First-principles data

AlN (P63mc) with C on 2.78% of the Al sites (1.3×10²¹ cm⁻³), periodic array of neutral dopants, at the undoped r2SCAN lattice, site symmetry m | r2SCAN (remark: not checked against measurements) | average linear lattice expansion if the cell were free to relax -0.266 % | c-axis lattice strain upon cell relaxation -0.557 % | relative linear expansion perpendicular to c expected on cell optimization -0.121 % | linear lattice dilation per unit dopant density -2.00 Å^3 | calculated bandgap shift caused solely by the dopants' lattice strain 0.050 eV
a-SiO2 (1 OH per 6 Si, Si36O75H6 supercell), reaction Si-O + CH3OH → Si-OCH3 + H-O of one molecule with one Si-O bond, for one representative 1.64 Å Si–O bond, attacked Si coordinated by 4 O, leaving O by 2 Si, Si–O–Si angle 132° | rev-vdW-DF2 on r2SCAN+rVV10 geometries (remark: barely checked against measurements; the glass is a bond-switching model; probably about 0.2 eV too low, to judge by coupled cluster on molecules; leaves out any barrier to the bond's final parting; includes a lasting rearrangement of the glass) | barrier height ΔE‡ relative to the infinitely separated molecule and glass 1.70 eV